Calculated properties

Within PBE0-D3(BJ)/SMD//B3LYP-D4, Ge–O bond cleavage in Ge(OH)₃-OGe(OH)₃ (a cluster model of GeO₂) by F⁻ in aqueous solution (explicit solvation by 4 further H2O, 1 mol dm⁻³ etchant, by an associative mechanism) (remark: this method missed its lab check) is found to have a free energy of the product complex with respect to the isolated reactants at 25 °C of 0.2 kJ mol⁻¹.

Within PBE0-D3(BJ)/SMD//B3LYP-D4, the aqueous cleavage of the Zn-O bond of Zn(OH)(H2O)2-OIn(OH)2(H2O) (a cluster model of an oxide of In, Ga, Zn or Sn, such as IGZO or ITO) by H2O2 (keeping its O-O bond) (pathway with the entering group first bound to the metal, at 1 M etchant with 3 more explicit waters) (remark: this method missed its lab check; includes the metal's uptake of water; the metal may hold too few waters; forms with a further bridge, which can be much lower, were left out) is found to have a free energy of the product complex with respect to the isolated reactants at 25 °C of 7.6 kJ mol⁻¹.

the wet hydrolysis step breaking the Si–C bond of SiF₃–CH₂NH₂, a low-k film cluster model with or without prior plasma exposure (neat H₂O, associative path, 3 added explicit H₂O) was studied in PBE0-D3(BJ)/SMD//B3LYP-D4 (remark: this method missed its lab check), where its free energy of the product complex with respect to the isolated reactants at 25 °C equals -155.2 kJ mol⁻¹.

the aqueous cleavage of the Ge-Si bond of Ge(OH)3-SiH3 (a cluster model of SiGe) by NH2O⁻ (3 further explicit waters, etchant at 1 mol/L, associative path) was studied in ωB97M-V/C-PCM//B3LYP-D4 (remark: this method missed its lab check), where its free energy of the product complex with respect to the isolated reactants at 25 °C equals -49.6 kJ mol⁻¹.

the reaction of the H₂PO₄⁻ anion with WO₂(OH)–OWO₂OH (model compound for WO₃) that cleaves the W–O linkage in water (pathway with the entering group first bound to the metal, at 1 M etchant with 3 more explicit waters) was studied in PBE0-D3(BJ)/SMD//B3LYP-D4 (remark: this method missed its lab check; includes the metal's uptake of water; the metal may hold too few waters; forms with a further bridge, which can be much lower, were left out), where its free energy of the product complex with respect to the isolated reactants at 25 °C equals -51.5 kJ mol⁻¹.

Within ωB97M-V/C-PCM//B3LYP-D4, the aqueous cleavage of the Si-Si bond of SiF2-Si on an edge of a ten-atom cage cut from silicon and capped with H, as on a (100) face (a cluster model of silicon) by HF (3 further explicit waters, etchant at 1 mol/L, associative path) (remark: this method missed its lab check) is found to have a free energy of the product complex with respect to the isolated reactants at 25 °C of -73.0 kJ mol⁻¹.

Within LC-ωPBE-D3(BJ)/SMD//B3LYP-D4, the silicon nitride wet-etch step in which aqueous H₃O⁺ breaks the Si-N bond of the model cluster SiF₃-NHSiH₃ by acid hydrolysis (etchant 1 mol dm⁻³, 1 additional explicit solvent water, associative mechanism) (remark: this method missed its lab check; with so few waters the separated reactants lie too high, so the etchant seems too reactive) is found to have a free energy of the product complex with respect to the isolated reactants at 25 °C of -42.9 kJ mol⁻¹.

Within ωB97M-V/C-PCM//B3LYP-D4, the aqueous cleavage of the Sc-O bond of ScF2(H2O)-OSc(OH)2(H2O) (a cluster model of Sc2O3) by H2O2 (keeping its O-O bond) (3 further explicit waters, etchant at 1 mol/L, a path on which the metal first binds the new group) (remark: this method missed its lab check; includes the metal's uptake of water; the metal may hold too few waters; forms with a further bridge, which can be much lower, were left out) is found to have a free energy of the product complex with respect to the isolated reactants at 25 °C of -99.1 kJ mol⁻¹.

Within ωB97M-V/C-PCM//B3LYP-D4, the aqueous cleavage of the Mo-O bond of MoO2(OH)-OMoO2OH (a cluster model of MoO3) by H3PO4 (4 further explicit waters, etchant at 1 mol/L, a path on which the metal first binds the new group) (remark: this method missed its lab check; includes the metal's uptake of water; the metal may hold too few waters; forms with a further bridge, which can be much lower, were left out) is found to have a free energy of the product complex with respect to the isolated reactants at 25 °C of -22.0 kJ mol⁻¹.

the aqueous cleavage of the Si-O bond of SiF3-OAl(OH)3⁻ (a cluster model of a silicate of Al) by acid hydrolysis with H3O⁺ (3 further explicit waters, etchant at 1 mol/L, associative path) was studied in ωB97M-V/C-PCM//B3LYP-D4 (remark: this method missed its lab check; includes the metal's uptake of water; the metal may hold too few waters; forms with a further bridge, which can be much lower, were left out), where its free energy of the product complex with respect to the isolated reactants at 25 °C equals 4.5 kJ mol⁻¹.

the rupture of the Si–N linkage of Si(NH₂)(OH)₂-N(SiH₃)₂, a molecular model of silicon nitride, by HF together with H₃PO₄ in aqueous medium (associative route in 1 M pre-associated etchant with 3 extra explicit solvent waters) was studied in ωB97M-V/SMD//B3LYP-D4 (remark: this method missed its lab check), where its free energy of the product complex with respect to the isolated reactants at 25 °C equals -65.8 kJ mol⁻¹.

Within DLPNO-CCSD(T)/CBS//B3LYP-D4 plus ωB97M-V/SMD solvation, the aqueous cleavage of the Si-Si bond of Si(NH2)3-SiH3 (a cluster model of silicon-rich nitride) by F⁻ (explicit solvation by 3 further H2O, 1 mol dm⁻³ etchant, by an associative mechanism) (remark: this method missed its lab check) is found to have a free energy of the product complex with respect to the isolated reactants at 25 °C of -65.8 kJ mol⁻¹.

the aqueous cleavage of the Si-O bond of SiF-O at a corner of the prism Si6O9, on the edge between its two triangles, whose other corners bear H (a cluster model of SiO2) by H3PO4 (3 further explicit waters, etchant at 1 mol/L, associative path) was studied in PBE0-D3(BJ)/SMD//B3LYP-D4 (remark: this method missed its lab check), where its free energy of the product complex with respect to the isolated reactants at 25 °C equals 17.6 kJ mol⁻¹.

Within PBE0-D3(BJ)/SMD//B3LYP-D4, the aqueous cleavage of the Ge-Ge bond of Ge(GeH3)(OH)2-GeH3 (a cluster model of germanium) by OH⁻ (6 further explicit waters, etchant at 1 mol/L, associative path) (remark: this method missed its lab check) is found to have a free energy of the product complex with respect to the isolated reactants at 25 °C of -4.6 kJ mol⁻¹.

F⁻-induced Ge-Ge bond breaking in Ge(GeH₃)(OH)₂-GeH₃ (a germanium cluster model) in water (explicit solvation by 4 further H2O, 1 mol dm⁻³ etchant, by an associative mechanism) was studied in ωB97M-V/C-PCM//B3LYP-D4 (remark: this method missed its lab check), where its free energy of the product complex with respect to the isolated reactants at 25 °C equals 33.3 kJ mol⁻¹.

the aqueous oxidation of the Ge-Si bond of Ge(OH)-Si at a corner of a ten-atom cage cut from silicon and capped with H, as on a (111) face, with Si elsewhere (a cluster model of SiGe) by H2O2 (extra explicit H2O: 3, etchant: 1 mol/L, reaction type: multistep oxidation) was studied in LC-ωPBE-D3(BJ)/SMD//B3LYP-D4 (remark: this method missed its lab check), where its free energy of the product complex with respect to the isolated reactants at 25 °C equals -400.2 kJ mol⁻¹.

Within PBE0-D3(BJ)/SMD//B3LYP-D4, the aqueous cleavage of the Si-O bond of Si-OH at a corner of the cage Si4O6, whose other corners bear H (a cluster model of SiO2) by water (neat H₂O, associative path, 3 added explicit H₂O) (remark: this method missed its lab check) is found to have a free energy of the product complex with respect to the isolated reactants at 25 °C of 9.8 kJ mol⁻¹.

Within LC-ωPBE-D3(BJ)/SMD//B3LYP-D4, the InCl₂(H₂O)-NH₂ + Br₂ reaction in water (In–N bond oxidation, cluster model of InN) (extra explicit H2O: 3, etchant: 1 mol/L, reaction type: multistep oxidation) (remark: this method missed its lab check; includes the metal's uptake of water; the metal may hold too few waters) is found to have a free energy of the product complex with respect to the isolated reactants at 25 °C of -24.6 kJ mol⁻¹.